amorphous In-Zn oxide (In:Zn = 1:3), Zn atom (bonded to 5 O; 3.41 Å from the defect) at an O vacancy holding one H (charge -1; as H on metal; the missing O was bonded to 2 In and 2 Zn; nearest metals Zn at 1.9 Å, In at 1.9 Å, Zn at 2.1 Å, In at 2.4 Å and Zn at 2.7 Å) | DFT-r2SCAN (remark: such values missed their lab check; a learned potential made the glass; it may ionize in a larger cell; metals trap two of the electrons, and in HSE06 such forms are almost never as stable as charge +1) | quadrupole coupling C_Q of ⁶⁷Zn 25.7 MHz | field-gradient asymmetry η 0.27
amorphous Ga-Zn oxide (Ga:Zn = 1:5), Zn atom (bonded to 4 O; 3.16 Å from the defect) at an O vacancy with one H 2.4 Å away (charge -1; as H on metal; the missing O was bonded to 4 Zn; the metals nearest to the vacant site are Zn at 1.6 Å, Zn at 1.6 Å, Zn at 1.8 Å, Zn at 2.3 Å and Zn at 3.2 Å) | LAK on r²SCAN geometries (remark: such values missed their lab check; a learned potential made the glass; the structure isn't a minimum in HSE06; it may ionize in a larger cell; metals trap two of the electrons, and in HSE06 such forms are almost never as stable as charge +1) | quadrupole coupling C_Q of ⁶⁷Zn 17.5 MHz
Ga-Zn-O in the amorphous phase (Ga:Zn at. ratio 1:1), Zn atom (bonded to 4 O; 3.51 Å from the defect) at an O vacancy with one H 2.8 Å away (charge -1; as H on metal; the missing O was bonded to 2 Ga and 1 Zn; the metals nearest to the vacant site are Ga at 1.5 Å, Zn at 1.9 Å, Ga at 2.1 Å, Zn at 3.3 Å and Ga at 3.4 Å) | DFT-r2SCAN (remark: such values missed their lab check; a learned potential made the glass; metals trap two of the electrons) | quadrupole coupling C_Q of ⁶⁷Zn -23.1 MHz | field-gradient asymmetry η 0.56
Ga-Zn-O in the amorphous phase (Ga:Zn at. ratio 1:2), Zn atom (bonded to 4 O; 3.88 Å from the defect) at interstitial H (charge -1; as H on metal; nearest metals Ga at 1.6 Å, Zn at 2.9 Å, Zn at 3.1 Å, Ga at 3.2 Å and Zn at 3.4 Å) | HSE06 on r²SCAN geometries (remark: such values missed their lab check; a learned potential made the glass; usually not the lowest form at this charge) | quadrupole coupling C_Q of ⁶⁷Zn 17.8 MHz
In-Zn-O in the amorphous phase (In:Zn at. ratio 1:2), Zn atom (bonded to 4 O; 2.87 Å from the defect) at an O vacancy (charge 0; the missing O was bonded to 3 Zn; nearest metals Zn at 1.5 Å, Zn at 1.7 Å, Zn at 1.7 Å, Zn at 2.9 Å and Zn at 3.2 Å) | DFT-r2SCAN (remark: such values missed their lab check; a learned potential made the glass) | quadrupole coupling C_Q of ⁶⁷Zn -21.3 MHz | field-gradient asymmetry η 0.28